Calculated properties

Compound & Space group & Case & Theory & Remark & Result \\
\hline
trigonal Al$_2$Mo & P$\bar{3}$m1, trigonal & - & optB88-vdW & - & near-Fermi-level density of states (DOS, window half-width ≈ 0.2 eV) 0.557 states/eV per atom; mean magnitude of the group velocity on the Fermi surface 4.352 10⁵ m/s \\
TiNiAl2 & I4/mmm & - & DFT-PBEsol & - & near-Fermi-level density of states (DOS, window half-width ≈ 0.2 eV) 1.065 states/eV per atom; mean magnitude of the group velocity on the Fermi surface 2.160 10⁵ m/s; spin polarisation near the Fermi level 1.82 %; maximum local spin moment 0.152 Bohr magnetons \\
hexagonal zirconium mononitride & P6$_3$/mmc, hexagonal & P$\bar{3}$m1 before relaxation & DFT-PBE & - & near-Fermi-level density of states (DOS, window half-width ≈ 0.2 eV) 0.264 states/eV per atom; energy difference ΔE with respect to the P63/mmc phase 0.00 meV/atom \\
hexagonal Li$_2$InGa & P6$_3$/mmc, hexagonal & pressure: 2 GPa & DFT-PBEsol & - & near-Fermi-level density of states (DOS, window half-width ≈ 0.2 eV) 0.099 states/eV per atom \\
Cu3Au-type Pt$_3$Pb & - & - & DFT-PBE & - & near-Fermi-level density of states (DOS, window half-width ≈ 0.2 eV) 0.279 states/eV per atom; mean magnitude of the group velocity on the Fermi surface 3.053 10⁵ m/s; G$_{Hill}$ 46.66 GPa; VRH-averaged elastic modulus E 128.4 GPa; elastic stiffness c11 219.5 GPa; elastic stiffness c12 150.2 GPa \\
trigonal Ge$_7$C & P3m1, trigonal & biaxially strained by -1.6% in the (0001) plane & DFT-r2SCAN & doubtful: the k-mesh, or the interpolation on it, may be too coarse & near-Fermi-level density of states (DOS, window half-width ≈ 0.2 eV) 0.068 states/eV per atom \\
orthorhombic InPtZn & Imma, orthorhombic & uniaxial strain ε = -1.2% along [001] & DFT-PBEsol & - & near-Fermi-level density of states (DOS, window half-width ≈ 0.2 eV) 0.329 states/eV per atom; energy relative to the unstrained structure 0.510 meV/atom; stress along the uniaxial loading direction (positive for tension) -0.947 GPa \\
monoclinic Zr$_2$TiSSe$_5$ & Cm, monoclinic & pressure: 4 GPa & PBE+D3(BJ) & doubtful & near-Fermi-level density of states (DOS, window half-width ≈ 0.2 eV) 0.192 states/eV per atom \\